Relaxed structures from a DFT study of an O vacancy near the interface of Al2O3 on Si(001)

They can include metastable forms and reference structures, such as a clean host or a free molecule. Learned potentials proposed many of the starting structures, and made any amorphous part.

A reaction's end (Al54H5O92Si104, charge +1), relaxed in r2SCAN:
255
Lattice="10.8885 0 0 0 10.8885 0 0.0498 0.3116 31.9149" pbc="T T T"
O 9.715 1.65 -0.003
O 4.061 7.11 0.108
Si 0.258 5.308 0.511
Si 5.129 5.938 0.546
Si 6.014 10.428 0.529
Si 8.366 2.581 0.591
Si 7.756 8.772 0.643
Si 10.692 0.422 0.713
Si 2.587 3.22 0.656
Si 3.056 8.266 0.706
Si 1.405 6.967 1.801
Si 6.837 6.979 1.841
Si 6.876 1.334 1.872
Si 1.46 1.566 1.923
Si 9.605 4.163 1.875
Si 9.504 9.686 1.91
Si 4.122 4.35 1.977
Si 4.322 9.677 2.013
Si 2.865 0.177 3.223
Si 5.533 2.851 3.155
Si 8.245 5.596 3.155
Si 0.065 8.314 3.178
Si 0.049 2.857 3.315
Si 2.732 5.667 3.307
Si 8.229 0.136 3.366
Si 5.569 8.268 3.374
Si 6.895 4.222 4.534
Si 1.453 9.683 4.54
Si 4.185 1.545 4.597
Si 1.419 4.249 4.638
Si 9.595 6.956 4.561
Si 9.609 1.501 4.675
Si 4.141 6.956 4.671
Si 6.908 9.639 4.712
Si 5.537 5.563 5.943
Si 0.115 0.129 5.958
Si 5.526 0.166 5.982
Si 2.81 2.883 5.963
Si 8.239 2.895 5.964
Si 0.062 5.616 5.965
Si 2.791 8.347 5.968
Si 8.287 8.284 6.008
Si 1.461 1.501 7.323
Si 6.901 1.522 7.336
Si 4.184 4.226 7.317
Si 9.608 4.244 7.326
Si 6.896 6.922 7.328
Si 1.447 6.969 7.324
Si 4.159 9.687 7.333
Si 9.656 9.667 7.33
Si 2.809 0.145 8.697
Si 8.289 0.148 8.671
Si 0.09 2.869 8.671
Si 5.536 2.881 8.684
Si 2.835 5.601 8.663
Si 8.263 5.586 8.697
Si 0.112 8.326 8.696
Si 5.539 8.313 8.669
Si 4.19 1.501 10.023
Si 1.472 4.232 10.011
Si 6.904 4.229 10.049
Si 4.195 6.948 10.047
Si 9.633 6.97 10.029
Si 6.928 9.668 10.022
Si 9.631 1.508 10.06
Si 1.458 9.673 10.075
Si 0.097 0.145 11.44
Si 5.584 0.165 11.361
Si 2.829 2.854 11.361
Si 8.238 2.856 11.411
Si 0.124 5.617 11.352
Si 5.596 5.62 11.417
Si 2.832 8.3 11.408
Si 8.275 8.306 11.404
Si 4.237 4.189 12.68
Si 9.61 4.287 12.666
Si 4.255 9.671 12.688
Si 1.494 1.515 12.763
Si 6.894 1.488 12.813
Si 1.47 6.932 12.77
Si 6.963 6.966 12.831
Si 9.597 9.664 12.792
Si 0.05 2.938 13.985
Si 2.907 5.52 14.017
Si 0.082 8.296 14.124
Si 5.59 8.387 14.128
Si 2.935 11.008 14.054
Si 5.537 2.892 14.155
Si 8.349 5.575 14.179
Si 8.212 10.992 14.198
Si 1.492 4.193 15.336
Si 4.25 6.913 15.336
Si 9.628 1.569 15.37
Si 1.542 9.658 15.36
Si 4.162 1.529 15.543
Si 6.956 4.194 15.532
Si 9.667 6.965 15.602
Si 6.842 9.692 15.696
Si 0.559 0.587 16.394
Si 2.201 2.312 16.573
Si 2.749 8.115 16.632
Si 0.552 5.83 16.689
Si 5.849 5.885 16.723
Si 8.185 2.65 16.871
Si 5.691 0.507 17.02
Si 8.094 8.124 16.976
O 1.613 7.018 17.157
O 6.964 6.958 17.314
O 7.125 1.387 17.439
H 0.19 0.375 17.829
H 5.182 5.313 17.924
O 3.61 8.701 17.858
O 0.391 5.093 18.148
O 2.135 2.423 18.247
O 8.846 3.288 18.206
O 8.729 8.742 18.32
O 5.231 0.554 18.669
Al 0.91 3.66 19.21
Al 1.626 0.889 19.282
Al 7.048 0.89 19.341
O 1.471 10.072 19.354
Al 3.678 8.243 19.513
O 8.782 0.598 19.651
O 2.294 4.735 19.696
Al 1.013 6.101 19.703
O 0.364 2.049 19.782
O 6.811 2.584 19.847
Al 8.197 3.715 19.776
O 7.854 5.484 19.847
O 5.312 7.434 19.772
Al 8.67 9.585 19.858
O 2.161 7.498 20.037
O 6.914 10.04 20.006
O 10.6 7.256 20.136
O 5.171 4.537 20.188
Al 6.163 5.956 20.21
Al 4.468 0.293 20.321
O 10.821 4.735 20.446
Al 0.811 8.813 20.404
O 2.905 1.094 20.549
O 4.322 9.489 20.617
Al 9.886 1.465 20.698
Al 3.563 4.499 20.809
Al 9.087 6.525 20.751
Al 6.035 8.739 20.861
O 10.119 9.654 20.852
O 8.015 8.033 21.072
Al 5.741 2.981 21.229
O 9.055 2.977 21.193
O 5.667 1.01 21.502
O 4.008 3.039 21.76
O 6.117 6.448 21.926
Al 2.574 2.016 22.059
O 10.603 0.888 22.155
O 1.471 3.422 22.166
O 6.842 3.911 22.24
Al 10.566 4.386 22.171
O 3.314 5.596 22.188
O 1.316 9.214 22.178
O 9.028 5.55 22.263
O 6.168 9.235 22.624
Al 10.557 9.99 22.588
Al 4.662 6.452 22.909
Al 8.097 8.451 22.874
Al 6.626 11.054 22.869
Al 8.358 3.206 22.98
O 0.658 5.671 23.104
Al 2.121 4.731 23.174
Al 7.158 5.521 23.204
O 9.897 8.302 23.213
O 8.28 10.263 23.194
O 3.98 7.989 23.285
O 2.016 1.09 23.42
Al 2.389 8.737 23.446
O 7.455 1.723 23.514
O 10.103 3.146 23.477
Al 0.231 1.659 23.762
H 6.698 2.246 23.93
Al 10.824 7.024 24.027
O 7.553 7.17 23.976
O 5.422 5.474 24.126
Al 4.912 9.267 24.256
O 10.596 10.818 24.339
O 5.569 10.967 24.345
O 7.972 4.355 24.372
O 2.963 3.964 24.468
O 1.421 7.847 24.63
O 3.157 9.857 24.613
Al 4.772 4.015 24.807
Al 8.952 10.531 24.862
Al 2.144 0.444 25.163
Al 5.014 1.549 25.166
O 10.195 6.178 25.426
O 0.941 1.994 25.482
O 5.632 8.386 25.64
Al 8.826 5.081 25.678
Al 7.306 7.697 25.677
O 8.443 9.072 25.689
O 3.38 1.554 25.823
Al 2.249 3.137 25.977
O 8.45 0.598 26.266
Al 1.918 8.385 26.291
O 1.794 4.935 26.497
O 7.637 6.105 26.466
O 1.415 10.171 26.45
O 4.399 4.298 26.586
O 5.782 1.909 26.736
O 3.415 7.419 26.788
O 9.827 4.224 26.87
Al 0.245 5.712 26.974
Al 3.319 5.672 27.122
Al 7.294 1.351 27.318
O 0.742 7.485 27.253
Al 5.114 8.12 27.436
Al 8.17 9.751 27.397
O 7.182 8.279 27.666
Al 0.358 10.854 27.745
Al 4.643 2.843 27.791
O 2.629 2.912 27.855
O 9.893 9.697 27.952
Al 9.627 2.972 28.053
O 7.912 2.662 28.248
Al 7.547 6.583 28.201
O 5.589 6.548 28.286
O 7.025 10.85 28.332
O 10.541 1.492 28.383
O 4.619 9.436 28.397
Al 10.575 8.119 28.535
O 9.374 6.872 28.552
O 0.488 5.2 28.729
O 4.339 1.344 28.887
O 3.248 5.287 28.925
O 1.728 10.909 28.942
Al 2.613 1.519 29.029
O 5.538 3.774 29.032
Al 1.854 4.188 29.107
Al 5.387 10.743 29.184
O 7.908 5.222 29.322
Al 4.95 5.412 29.459
Al 7.219 3.648 29.601
O 9.872 3.509 29.733
Al 9.759 5.4 29.654
O 0.504 8.552 29.934
O 1.57 2.633 30.017
Al 10.765 2.03 30.234
Al 1.357 9.911 30.399
O 5.676 10.91 30.887
O 5.547 5.571 31.049
O 0.341 0.38 31.058
O 7.518 3.173 31.211
O 10.273 6.026 31.182
H 8.226 8.721 31.169
H 3.477 2.943 31.489
O 2.625 9.61 31.479
O 1.546 4.606 31.87

A reaction's end (Al54H5O92Si104, charge +1), relaxed in r2SCAN:
255
Lattice="10.8885 0 0 0 10.8885 0 0.0498 0.3116 31.9149" pbc="T T T"
O 1.431 4.227 0.046
O 4.062 7.092 0.11
Si 0.245 5.304 0.544
Si 6.031 10.429 0.504
Si 8.405 2.578 0.584
Si 5.138 5.93 0.553
Si 7.761 8.762 0.636
Si 10.741 0.456 0.688
Si 2.565 3.19 0.69
Si 3.067 8.255 0.708
Si 1.41 6.963 1.808
Si 6.894 1.33 1.853
Si 9.587 4.171 1.897
Si 6.834 6.98 1.851
Si 9.529 9.696 1.865
Si 1.458 1.558 1.979
Si 4.127 4.332 1.969
Si 4.331 9.68 1.999
Si 5.537 2.836 3.149
Si 2.868 0.155 3.24
Si 8.225 5.593 3.175
Si 0.059 8.315 3.169
Si 8.241 0.126 3.345
Si 0.032 2.861 3.336
Si 2.736 5.654 3.305
Si 5.564 8.272 3.375
Si 6.876 4.214 4.545
Si 1.441 9.671 4.549
Si 4.183 1.538 4.601
Si 1.412 4.251 4.647
Si 9.585 6.96 4.562
Si 9.59 1.496 4.683
Si 4.132 6.954 4.669
Si 6.91 9.64 4.706
Si 5.516 5.557 5.948
Si 0.097 0.122 5.962
Si 5.519 0.158 5.986
Si 2.797 2.875 5.966
Si 8.216 2.885 5.975
Si 0.047 5.615 5.971
Si 2.773 8.333 5.974
Si 8.272 8.28 6.013
Si 1.44 1.496 7.327
Si 4.159 4.224 7.324
Si 9.585 4.24 7.331
Si 6.874 6.916 7.332
Si 1.425 6.965 7.337
Si 4.14 9.68 7.335
Si 9.634 9.664 7.338
Si 6.877 1.517 7.35
Si 2.782 0.136 8.7
Si 8.262 0.141 8.683
Si 0.06 2.859 8.677
Si 5.503 2.877 8.693
Si 2.804 5.591 8.675
Si 8.234 5.579 8.705
Si 0.083 8.321 8.706
Si 5.51 8.301 8.677
Si 4.15 1.5 10.029
Si 1.434 4.225 10.019
Si 9.597 6.968 10.038
Si 6.894 9.659 10.028
Si 9.597 1.502 10.075
Si 6.871 4.222 10.06
Si 4.162 6.939 10.06
Si 1.424 9.67 10.085
Si 5.546 0.162 11.358
Si 2.778 2.843 11.373
Si 8.197 2.846 11.427
Si 0.077 5.606 11.359
Si 5.558 5.605 11.433
Si 2.79 8.291 11.416
Si 8.236 8.301 11.418
Si 0.055 0.135 11.459
Si 4.188 4.171 12.69
Si 9.562 4.283 12.685
Si 4.21 9.678 12.681
Si 1.434 1.514 12.788
Si 6.849 1.472 12.825
Si 1.415 6.924 12.773
Si 6.927 6.956 12.843
Si 9.548 9.661 12.82
Si 10.867 2.932 14.024
Si 2.849 5.51 14.01
Si 10.908 8.271 14.145
Si 5.549 8.397 14.108
Si 2.881 11 14.057
Si 5.478 2.858 14.164
Si 8.302 5.561 14.207
Si 8.164 10.994 14.238
Si 1.44 4.191 15.348
Si 4.193 6.933 15.285
Si 9.541 1.593 15.449
Si 1.477 9.656 15.352
Si 6.881 4.173 15.53
Si 4.103 1.497 15.568
Si 9.617 6.945 15.652
Si 6.786 9.669 15.713
Si 0.499 0.582 16.392
Si 2.142 2.304 16.57
Si 2.704 8.122 16.604
Si 0.524 5.819 16.734
Si 5.75 5.872 16.667
Si 8.043 2.653 16.958
Si 8.01 8.088 17.011
Si 5.604 0.441 17.059
O 1.588 7.015 17.137
O 6.898 6.893 17.303
O 6.992 1.378 17.509
H 0.157 0.345 17.833
H 5.006 5.311 17.816
O 3.579 8.707 17.821
O 2.061 2.412 18.239
O 0.418 5.084 18.205
O 8.56 3.283 18.351
O 8.584 8.714 18.381
O 5.177 0.397 18.717
Al 1.533 0.873 19.249
Al 0.868 3.629 19.246
O 1.469 10.044 19.319
Al 6.975 0.814 19.386
Al 3.692 8.185 19.455
O 8.729 0.562 19.633
O 5.386 7.526 19.635
O 0.264 2.033 19.749
O 2.254 4.6 19.844
Al 1.039 6.04 19.799
Al 7.92 3.681 19.947
O 5.158 4.672 19.928
O 7.841 5.491 19.909
Al 8.631 9.549 19.929
O 2.185 7.438 20.005
Al 6.147 6.027 20.1
O 6.671 2.389 20.15
O 10.628 7.234 20.164
O 6.892 10.052 20.243
Al 4.308 11.062 20.336
Al 0.825 8.783 20.37
O 2.812 1.101 20.503
O 10.777 4.739 20.517
Al 9.791 1.478 20.686
Al 3.711 4.417 20.747
O 4.226 9.37 20.67
Al 9.124 6.476 20.76
O 10.14 9.655 20.838
Al 5.961 8.672 20.948
O 8.076 8.001 21.114
O 9.014 3.011 21.244
O 5.301 0.743 21.688
Al 5.854 2.525 21.756
O 4.069 2.995 21.796
O 6.026 6.562 21.837
O 10.551 0.917 22.138
Al 2.608 1.964 22.051
O 3.31 5.488 22.147
O 1.353 9.193 22.134
O 6.824 4.037 22.227
Al 10.447 4.314 22.209
O 1.329 3.225 22.345
O 8.964 5.56 22.353
Al 10.628 10.007 22.551
O 6.156 9.138 22.712
Al 4.603 6.37 22.889
Al 8.167 8.457 22.883
Al 6.58 10.933 22.855
O 7.119 1.728 22.985
Al 8.194 3.1 23.029
Al 7.159 5.656 23.024
O 0.623 5.605 23.061
Al 2.099 4.65 23.154
O 9.951 8.313 23.211
O 8.273 10.254 23.232
O 3.964 7.909 23.303
O 2.053 0.964 23.356
Al 2.398 8.689 23.411
O 9.908 3.146 23.591
Al 0.285 1.734 23.669
Al 10.836 6.982 23.98
O 7.634 7.155 23.973
O 5.551 5.566 24.089
H 5.247 2.886 24.258
Al 4.926 9.18 24.262
O 10.691 10.797 24.291
O 5.618 10.886 24.418
O 2.891 4.046 24.515
O 1.429 7.792 24.59
O 3.156 9.76 24.647
O 7.632 4.131 24.675
Al 9.057 10.493 24.83
Al 2.125 0.392 25.09
Al 5.049 1.466 25.114
Al 5.798 4.236 25.141
O 0.983 1.976 25.41
O 10.187 6.115 25.375
O 5.683 8.337 25.642
O 3.432 1.509 25.656
Al 8.826 5.015 25.685
Al 7.363 7.697 25.669
O 8.514 9.06 25.683
Al 2.326 3.082 25.837
O 8.495 0.647 26.143
Al 1.966 8.405 26.219
O 1.443 10.179 26.446
O 5.918 2.143 26.514
O 7.648 6.083 26.468
O 4.725 4.438 26.553
O 1.859 4.885 26.693
O 3.463 7.439 26.742
O 9.873 4.213 26.858
Al 0.264 5.746 26.945
Al 3.465 5.693 27.013
Al 7.361 1.41 27.197
O 0.746 7.514 27.167
Al 5.166 8.143 27.43
Al 8.21 9.775 27.352
O 7.234 8.308 27.645
O 2.868 2.905 27.668
Al 4.774 2.935 27.744
Al 0.425 10.876 27.755
O 9.918 9.755 27.91
Al 9.668 2.981 28.057
O 7.946 2.68 28.207
Al 7.592 6.624 28.216
O 7.034 10.911 28.192
O 5.663 6.6 28.312
O 10.595 1.516 28.366
O 4.667 9.465 28.375
Al 10.613 8.17 28.471
O 9.395 6.943 28.56
Al 1.911 4.271 28.725
O 0.484 5.292 28.711
O 4.492 1.389 28.77
O 3.355 5.306 28.811
Al 2.751 1.595 28.925
O 1.847 10.999 28.905
O 5.624 3.813 29.027
Al 5.459 10.768 29.142
O 7.97 5.247 29.312
Al 5.003 5.443 29.455
Al 7.298 3.669 29.598
O 9.91 3.542 29.719
Al 9.81 5.45 29.658
O 1.661 2.773 29.773
O 0.585 8.684 29.814
Al 10.9 2.124 30.201
Al 1.464 9.996 30.358
O 5.731 10.923 30.846
O 0.488 0.492 31.038
O 5.577 5.579 31.052
O 7.56 3.174 31.201
O 10.298 6.062 31.197
H 8.21 8.693 31.159
H 3.389 2.858 31.503
O 2.672 9.602 31.469
O 9.823 1.995 31.891

A reaction's end (Al54H5O92Si104, charge +1), relaxed in r2SCAN:
255
Lattice="10.8885 0 0 0 10.8885 0 0.0498 0.3116 31.9149" pbc="T T T"
O 4.071 7.099 0.104
Si 0.287 5.302 0.498
Si 5.141 5.931 0.544
Si 6.031 10.437 0.508
Si 8.406 2.573 0.571
Si 7.763 8.77 0.633
Si 10.728 0.42 0.689
Si 2.606 3.202 0.671
Si 3.076 8.26 0.708
Si 1.417 6.965 1.797
Si 6.842 6.98 1.839
Si 6.897 1.337 1.854
Si 1.469 1.558 1.934
Si 9.617 4.17 1.858
Si 9.519 9.689 1.888
Si 4.136 4.346 1.98
Si 4.339 9.682 2.002
Si 8.248 5.593 3.149
Si 2.873 0.167 3.225
Si 5.545 2.844 3.151
Si 0.066 8.311 3.168
Si 0.048 2.859 3.309
Si 2.738 5.663 3.305
Si 8.238 0.134 3.353
Si 5.574 8.271 3.37
Si 6.893 4.223 4.533
Si 1.449 9.681 4.539
Si 4.186 1.544 4.596
Si 1.415 4.251 4.637
Si 9.591 6.958 4.557
Si 9.602 1.506 4.671
Si 4.137 6.962 4.667
Si 6.91 9.643 4.707
Si 5.527 5.565 5.939
Si 0.104 0.13 5.954
Si 5.519 0.164 5.984
Si 2.802 2.882 5.961
Si 8.228 2.895 5.967
Si 0.052 5.616 5.966
Si 2.78 8.345 5.969
Si 8.278 8.284 6.008
Si 1.444 1.504 7.323
Si 6.883 1.526 7.342
Si 4.166 4.233 7.315
Si 9.59 4.249 7.331
Si 6.878 6.925 7.329
Si 1.43 6.973 7.328
Si 4.142 9.69 7.335
Si 9.639 9.673 7.33
Si 2.785 0.147 8.7
Si 8.267 0.15 8.677
Si 0.065 2.868 8.675
Si 5.509 2.887 8.686
Si 2.811 5.602 8.668
Si 8.238 5.59 8.704
Si 0.088 8.33 8.7
Si 5.514 8.311 8.674
Si 4.154 1.514 10.026
Si 1.439 4.237 10.015
Si 9.6 6.982 10.035
Si 6.898 9.672 10.025
Si 9.6 1.512 10.072
Si 6.874 4.233 10.057
Si 4.165 6.95 10.057
Si 1.426 9.681 10.082
Si 5.551 0.177 11.356
Si 2.782 2.857 11.371
Si 8.201 2.859 11.425
Si 0.08 5.619 11.355
Si 5.562 5.618 11.43
Si 2.793 8.305 11.414
Si 8.241 8.317 11.418
Si 0.058 0.147 11.457
Si 4.191 4.187 12.688
Si 9.564 4.298 12.683
Si 4.212 9.694 12.677
Si 1.435 1.529 12.786
Si 6.853 1.487 12.825
Si 1.415 6.94 12.771
Si 6.929 6.971 12.841
Si 9.55 9.679 12.823
Si 10.868 2.947 14.023
Si 2.851 5.529 14.005
Si 0.022 8.288 14.146
Si 5.552 8.416 14.104
Si 2.883 11.015 14.056
Si 5.481 2.874 14.163
Si 8.303 5.576 14.206
Si 8.168 11.016 14.243
Si 1.444 4.209 15.342
Si 4.192 6.955 15.279
Si 1.479 9.673 15.355
Si 9.539 1.621 15.46
Si 6.88 4.193 15.532
Si 4.107 1.513 15.565
Si 9.616 6.962 15.652
Si 6.787 9.687 15.713
Si 0.503 0.606 16.389
Si 2.149 2.325 16.567
Si 2.705 8.138 16.608
Si 0.526 5.835 16.726
Si 5.743 5.892 16.663
Si 8.035 2.681 16.975
Si 8.005 8.104 17.015
Si 5.605 0.458 17.062
O 1.589 7.03 17.141
O 6.888 6.914 17.305
O 6.991 1.395 17.511
H 0.162 0.369 17.83
H 4.986 5.331 17.802
O 3.585 8.717 17.824
O 2.072 2.433 18.236
O 0.42 5.096 18.194
O 8.523 3.309 18.377
O 8.578 8.735 18.382
O 5.176 0.416 18.716
Al 1.53 0.885 19.231
Al 0.885 3.653 19.25
O 1.456 10.058 19.307
Al 6.982 0.839 19.39
Al 3.696 8.209 19.463
O 8.737 0.583 19.635
O 0.271 2.053 19.741
O 5.388 7.55 19.658
O 2.28 4.643 19.817
Al 1.042 6.072 19.771
O 5.195 4.701 19.904
O 7.857 5.524 19.909
Al 8.629 9.571 19.932
Al 7.881 3.709 19.983
O 2.187 7.465 20.012
Al 6.171 6.061 20.119
O 6.657 2.391 20.174
O 10.629 7.26 20.152
O 6.891 10.081 20.242
Al 4.32 0.198 20.341
Al 0.822 8.807 20.373
O 2.809 1.102 20.49
O 10.808 4.77 20.507
Al 9.801 1.5 20.686
Al 3.742 4.44 20.707
O 4.225 9.396 20.675
Al 9.127 6.508 20.764
O 10.136 9.671 20.843
Al 5.962 8.71 20.955
O 8.075 8.031 21.116
O 9.041 3.046 21.239
O 5.287 0.759 21.716
Al 5.851 2.528 21.799
O 4.051 3.018 21.772
O 6.057 6.572 21.857
Al 2.587 1.969 22.02
O 10.564 0.929 22.138
O 3.352 5.515 22.134
O 1.35 9.223 22.141
O 6.842 4.048 22.181
Al 10.439 4.316 22.181
O 1.343 3.265 22.253
O 8.987 5.579 22.348
Al 10.612 10.018 22.557
O 6.159 9.159 22.721
Al 4.634 6.419 22.893
Al 8.153 8.463 22.892
Al 6.578 10.956 22.886
O 7.175 1.728 22.952
Al 8.216 3.119 23.018
Al 2.088 4.679 23.023
O 0.635 5.615 23.068
Al 7.175 5.633 23.069
O 9.947 8.322 23.213
O 3.972 7.944 23.317
O 8.269 10.252 23.264
O 2.051 1.026 23.383
Al 2.406 8.729 23.415
O 9.938 3.146 23.581
Al 0.257 1.706 23.707
Al 10.842 7 23.981
O 7.628 7.162 23.983
H 3.792 3.459 24.124
O 5.517 5.558 24.101
Al 4.934 9.233 24.288
O 10.668 10.814 24.302
O 2.914 3.888 24.37
O 5.608 10.94 24.432
O 7.672 4.213 24.571
O 1.437 7.816 24.585
O 3.166 9.805 24.643
Al 9.046 10.48 24.86
Al 5.07 1.62 25.04
Al 5.735 4.116 25.037
Al 2.172 0.431 25.119
O 0.977 1.999 25.437
O 10.2 6.115 25.363
O 3.439 1.576 25.726
Al 8.835 5.028 25.665
Al 7.361 7.69 25.681
O 5.689 8.36 25.659
O 8.527 9.04 25.716
Al 2.296 3.1 25.929
O 8.515 0.617 26.199
Al 1.972 8.391 26.226
O 1.897 4.918 26.417
O 1.449 10.175 26.438
O 4.64 4.377 26.527
O 7.663 6.078 26.466
O 5.893 2.049 26.605
O 9.876 4.189 26.827
O 3.468 7.425 26.756
Al 0.319 5.688 26.889
Al 3.437 5.67 27.027
Al 7.349 1.363 27.237
O 0.773 7.468 27.166
Al 5.161 8.122 27.439
Al 8.223 9.743 27.392
Al 4.736 2.886 27.736
O 7.243 8.278 27.677
Al 0.42 10.844 27.747
O 2.752 2.935 27.776
O 9.94 9.705 27.946
Al 9.684 2.954 28.029
O 7.967 2.648 28.216
Al 7.603 6.588 28.208
O 5.654 6.56 28.291
O 7.052 10.869 28.252
O 10.607 1.488 28.365
O 4.666 9.431 28.405
O 9.428 6.877 28.537
Al 10.64 8.11 28.474
O 0.548 5.192 28.647
O 4.438 1.358 28.789
O 3.325 5.288 28.841
O 1.816 10.937 28.919
Al 2.71 1.538 28.966
O 5.604 3.782 29.014
Al 1.93 4.204 29.019
Al 5.446 10.75 29.154
O 7.973 5.212 29.304
Al 5.002 5.417 29.444
Al 7.284 3.638 29.577
Al 9.829 5.398 29.614
O 9.939 3.511 29.7
O 0.616 8.57 29.837
O 1.654 2.659 29.931
Al 10.85 2.045 30.21
Al 1.434 9.928 30.367
O 5.715 10.935 30.858
O 0.411 0.395 31.033
O 5.564 5.564 31.045
O 10.35 6.026 31.136
O 7.567 3.156 31.183
H 8.227 8.71 31.158
H 3.486 2.902 31.508
O 2.663 9.611 31.48
O 9.814 1.966 31.885
O 1.563 4.577 31.881
